- atomic O adsorbed on α-quartz SiO2(0001) with 9.7 F per nm², coverage 0.70 per nm²: r2SCAN+rVV10 (remark: not checked against measurements; a bond of the surface opens) adsorption energy, defined as E(adsorbate/surface) − E(surface) − E(free adsorbate) -1.02 eV, adsorption energy relative to ½ O2 1.81 eV